Computed values

ωB97M-V//ωB97X-D3(BJ) gives gaseous FeCl2(CO)2 (name: dicarbonyldichloroiron) a weight of Fe-centered 3d orbitals in the relaxed anion's excess-electron orbital of 59 %, a weight of C-centered 2p orbitals in the relaxed anion's excess-electron orbital of 17 %, a weight of Cl-centered 3p orbitals in the relaxed anion's excess-electron orbital of 11 %, a weight of O-centered 2p orbitals in the relaxed anion's excess-electron orbital of 10 % and a root-mean-square radius of the excess electron's orbital at the optimized anion geometry of 1.6 Å.